Task: estimate the LDA on r2SCAN+rVV10 geometries result for a free-standing (100) film of 6 cation layers cut from polar orthorhombic (Pca21) HfO2 (polar axis c, 1×2 cell, bare, doped with 1 Ti for Hf per 51 Å² cell, dopants in the middle layers) (remark: not checked against measurements; the doped film is only metastable).
Answer: dopant formation energy with rutile TiO₂ as source and monoclinic HfO₂ as sink 0.226 eV per Ti and doping-induced change in vacuum-level offset (absolute value) 0.08 eV

Task: estimate the one-shot HSE06 on r2SCAN+rVV10 orbitals and geometries result for an M-phase (P21/c) ZrO₂ (1̄11) film with 6 layers of metal ions and vacuum on both sides (bare, doped with 1 Ti for Zr per 44 Å² cell, dopants in the second cation layer) (remark: not checked against measurements).
Answer: dopant formation energy with rutile TiO₂ as source and monoclinic ZrO₂ as sink 0.456 eV per Ti

Q: What does r2SCAN+rVV10 give for a freestanding Hf₀.₅Zr₀.₅O₂ membrane with (100) faces and 6 cation layers, derived from the polar oIII polymorph (Pca2_1) (polar axis c, Hf and Zr in alternate planes, 1×2 cell, bare, doped with 1 Ti for Hf per 51 Å² cell, dopants in the middle layers) (remark: not checked against measurements; the doped film is only metastable)?
A: The dopant formation energy with rutile TiO₂ as source and monoclinic HfO₂ as sink is 0.021 eV per Ti.